First-principles data

At the DFT-LDA level, Ca-doped monoclinic ZrO2 (P21/c) with Ca on 9.38% of cation sites and charge-compensating vacancies on 4.69% of O sites (zero stress, one Zr29Ca3O61 special quasirandom structure (SQS)) (remark: not checked against measurements; the polar phase is strongly distorted) shows an energy relative to the polar Pca21 phase of -21.5 meV per formula unit.
According to DFT (PBEsol), tetragonal P42/nmc ZrO2 co-doped with Al on 6.25% of cation sites and F on 3.12% of anion sites (zero stress, one Zr30Al2O62F2 special quasirandom structure (SQS)) (remark: the same calculation in r2SCAN+rVV10 missed its lab check) has an energy relative to the polar Pca21 phase of 3.3 meV per formula unit.
At the DFT (r2SCAN) level, antipolar Pbca-Hf0.5Zr0.5O2 with 3.12% of the host cations replaced by aluminum and 3.12% by tantalum (zero stress, one Hf15Zr15AlTaO64 special quasirandom structure (SQS)) (remark: not checked against measurements) shows an energy relative to the polar Pca21 phase of -5.6 meV per formula unit.
According to DFT (r2SCAN), antipolar orthorhombic (Pbca) ZrO2 with Y on 12.5% of the cation sites and compensating vacancies on 3.12% of the O sites, with the dopants filling adjacent cation planes in turn, normal to the polar phase's b axis (no external stress, supercell composition Zr28Y4O62) (remark: not checked against measurements; the polar phase is strongly distorted) has an energy relative to the polar Pca21 phase of 0.8 meV per formula unit.
At the HSE06 on r2SCAN+rVV10 geometries level, C-doped Pbcn Hf0.5Zr0.5O2 (6.25 cat.% C) (zero stress, one Hf15Zr15C2O64 special quasirandom structure (SQS)) (remark: not checked against measurements) shows an energy relative to the polar Pca21 phase of 82.2 meV per formula unit.
According to HSE06 on r2SCAN+rVV10 geometries, P42/nmc-phase Hf0.5Zr0.5O2 whose cation sites are 18.8% Sc and whose O sites are 4.69% vacant, the vacancies compensating the dopant (zero stress, one Hf13Zr13Sc6O61 special quasirandom structure (SQS)) (remark: the same calculation in r2SCAN+rVV10 missed its lab check; the polar phase is strongly distorted; a more distorted form of the stress-free polar phase is lower; the tetragonal cell is distorted, and is tetragonal only on average; nearer to cubic than to tetragonal) has an energy relative to the polar Pca21 phase of -29.4 meV per formula unit.
At the DFT (r2SCAN) level, co-substituted orthorhombic HfO2 (space group Pbcn, No. 60) with cation-site occupancies of 6.25% Y and 3.12% Ti and 1.56% of the O sublattice unoccupied to balance the charge (zero stress, one Hf29Y2TiO63 special quasirandom structure (SQS)) (remark: not checked against measurements) shows an energy relative to the polar Pca21 phase of 40.7 meV per formula unit.
According to HSE06 on r2SCAN+rVV10 geometries, monoclinic (P21/c) Hf0.5Zr0.5O2 where Y and Gd occupy 6.25% and 6.25% of the cation sites and compensating vacancies occupy 3.12% of the O sites (zero stress, one Hf14Zr14Y2Gd2O62 special quasirandom structure (SQS)) (remark: not checked against measurements) has an energy relative to the polar Pca21 phase of -39.3 meV per formula unit.
At the HSE06 on r2SCAN+rVV10 geometries level, monoclinic (P21/c) HfO2 with Y on 3.12% of cation sites and F on 1.56% of anion sites (zero stress, one Hf31YO63F special quasirandom structure (SQS)) (remark: not checked against measurements) shows an energy relative to the polar Pca21 phase of -66.2 meV per formula unit.
According to DFT-LDA, tetragonal (P42/nmc) ZrO2 co-doped with Gd on 12.5% and Ti on 6.25% of the cation sites, with compensating vacancies on 3.12% of the O sites (zero stress, one Zr26Gd4Ti2O62 special quasirandom structure (SQS)) (remark: the same calculation in r2SCAN+rVV10 missed its lab check; the polar phase is strongly distorted) has an energy relative to the polar Pca21 phase of -45.9 meV per formula unit.
At the DFT (r2SCAN) level, antipolar orthorhombic (Pbca) HfO2 with Dy on 12.5% of the cation sites and compensating vacancies on 3.12% of the O sites (stress-free, one quasi-random Hf28Dy4O62 cell) (remark: not checked against measurements) shows an energy relative to the polar Pca21 phase of -2.7 meV per formula unit.
At the HSE06 on r2SCAN+rVV10 geometries level, vacancy-compensated N-doped HfO2 in the antipolar Pbca phase (anion sites 9.38% N, O sites 4.69% vacant) (no external stress, supercell composition Hf32O55N6) (remark: not checked against measurements) shows an energy relative to the polar Pca21 phase of -4.7 meV per formula unit.
At the DFT (r2SCAN) level, 6.25 cat.% Al-doped tetragonal Hf0.5Zr0.5O2 (P42/nmc) with 1.56% compensating plus 3.12% uncompensated vacancies on the O sites (zero stress, one Hf15Zr15Al2O61 special quasirandom structure (SQS)) (remark: the same calculation in r2SCAN+rVV10 missed its lab check) shows an energy relative to the polar Pca21 phase of 19.9 meV per formula unit.
According to r2SCAN+rVV10, tetragonal P42/nmc Hf0.5Zr0.5O2 co-doped with Gd on 6.25% of cation sites and F on 3.12% of anion sites (zero stress, one Hf15Zr15Gd2O62F2 special quasirandom structure (SQS)) (remark: this method missed its lab check) has an energy relative to the polar Pca21 phase of 45.1 meV per formula unit.
At the DFT (PBEsol) level, tetragonal HfO2:La,Nb (P42/nmc, 12.5% La and 12.5% Nb relative to all cations) (zero stress, one Hf24La4Nb4O64 special quasirandom structure (SQS)) (remark: the same calculation in r2SCAN+rVV10 missed its lab check) shows an energy relative to the polar Pca21 phase of -25.0 meV per formula unit.
According to DFT-LDA, Cd-doped monoclinic ZrO2 (P21/c) with Cd on 3.12% of cation sites and charge-compensating vacancies on 1.56% of O sites (zero stress, one Zr31CdO63 special quasirandom structure (SQS)) (remark: not checked against measurements) has an energy relative to the polar Pca21 phase of -37.5 meV per formula unit.
According to DFT (PBEsol), HfO2:Gd,Si (antipolar Pbca, Gd = 6.25% of cations, Si = 3.12% of cations, compensating V_O = 1.56% of O sites) (zero stress, one Hf29Gd2SiO63 special quasirandom structure (SQS)) (remark: not checked against measurements) has an energy relative to the polar Pca21 phase of -10.2 meV per formula unit.
According to DFT-LDA, t-phase (P42/nmc) HfO2 containing 6.25 at.% La on a cation basis and compensating V_O on 1.56% of the O sites, with La successively filling adjacent cation planes parallel to (001) of the polar phase (no external stress, supercell composition Hf30La2O63) (remark: the same calculation in r2SCAN+rVV10 missed its lab check; the tetragonal cell is distorted, and is tetragonal only on average) has an energy relative to the polar Pca21 phase of 0.1 meV per formula unit.
At the DFT (PBEsol) level, Gd-doped monoclinic Hf0.5Zr0.5O2 (P21/c) with Gd on 6.25% of cation sites and charge-compensating vacancies on 1.56% of O sites (zero stress, one Hf15Zr15Gd2O63 special quasirandom structure (SQS)) (remark: not checked against measurements) shows an energy relative to the polar Pca21 phase of -43.5 meV per formula unit.
According to DFT-LDA, monoclinic (P21/c) Hf0.5Zr0.5O2 where Al and Ti occupy 12.5% and 6.25% of the cation sites and compensating vacancies occupy 3.12% of the O sites (zero stress, one Hf13Zr13Al4Ti2O62 special quasirandom structure (SQS)) (remark: not checked against measurements; a more distorted form of the stress-free polar phase is lower) has an energy relative to the polar Pca21 phase of -62.8 meV per formula unit.
At the HSE06 on r2SCAN+rVV10 geometries level, barium-doped ZrO2, antipolar orthorhombic phase (Pbca), 6.25% of cation sites doped, 3.12% of oxygen sites vacant as compensation (zero stress, one Zr30Ba2O62 special quasirandom structure (SQS)) (remark: not checked against measurements) shows an energy relative to the polar Pca21 phase of -17.3 meV per formula unit.
According to HSE06 on r2SCAN+rVV10 geometries, tetragonal (P42/nmc) ZrO2 with In on 12.5% of the cation sites and Ta on 12.5% of the cation sites (stress-free, one quasi-random Zr24In4Ta4O64 cell) (remark: the same calculation in r2SCAN+rVV10 missed its lab check) has an energy relative to the polar Pca21 phase of 26.0 meV per formula unit.
According to DFT (PBEsol), tetragonal ZrO2:Ga,Nb (P42/nmc, 3.12% Ga and 3.12% Nb relative to all cations) (zero stress, one Zr30GaNbO64 special quasirandom structure (SQS)) (remark: the same calculation in r2SCAN+rVV10 missed its lab check) has an energy relative to the polar Pca21 phase of 10.3 meV per formula unit.
According to r2SCAN+rVV10, tetragonal (P42/nmc) ZrO2 co-doped with La on 6.25% and Ti on 3.12% of the cation sites, with compensating vacancies on 1.56% of the O sites (zero stress, one Zr29La2TiO63 special quasirandom structure (SQS)) (remark: this method missed its lab check) has an energy relative to the polar Pca21 phase of -12.2 meV per formula unit.